Calculated properties

| Formula | Space group | Functional | Volume [Å³/atom] |
|---|---|---|---|
| Ag2Au4Zn9 | P-3m1 | r2SCAN | 15.7 |
| thallium trichlorostannate | Cmcm, no. 63 | r2SCAN+rVV10 | 29.0 |
| Y2Ni4CuP3 | P-4m2, no. 115 | r2SCAN | 14.1 |
| Pd7InAs2Te2 | I4/mmm, no. 139 | r2SCAN | 19.3 |
| La2Fe2Ni15 | R-3m, no. 166 | r2SCAN | 12.9 |
| MgSn2Br6 | C2/m, no. 12 | r2SCAN+rVV10 | 29.4 |
| CsNaHgCl4 | P21/m | r2SCAN+rVV10 | 30.4 |
| La6CuIn2 | P-62m | r2SCAN | 32.0 |
| PtAg2Au4 | C2/m, no. 12 | r2SCAN | 17.6 |
| Rb2NaAgSe2 | Ibam, no. 72 | r2SCAN+rVV10 | 28.7 |
| C15H9BrClF4IO3 | P-1 | r2SCAN+rVV10 | 12.2 |
| NbMoSe4 | P-6m2, no. 187 | r2SCAN+rVV10 | 21.4 |
| EuPdSi3 | I4mm, no. 107 | r2SCAN | 17.9 |
| Ni12Al3Si | P4/mmm | r2SCAN | 10.8 |
| Li2AgPuBr8 | P-1, no. 2 | r2SCAN+U | 30.4 |
| Li2Ni(CO3)2·4H2O | P2_1/c, no. 14 | r2SCAN+U+rVV10 | 8.0 |